{"formula": "clean (111) facet of Cu", "case": "tetrakis(dimethylamido)hafnium adsorbed on a full inhibitor layer of iodoethane (bound by EtI → C2H5* + I*; 2.7 per nm²), 1.48 nm² cell", "xc": "r2SCAN+rVV10", "d(H_mol···I_inh), shortest [Å]": 3.07, "height of the precursor's Hf relative to the undisturbed layer's topmost non-H atom [Å]": 3.8, "Q_Bader(adsorbate) [e]": 0.00}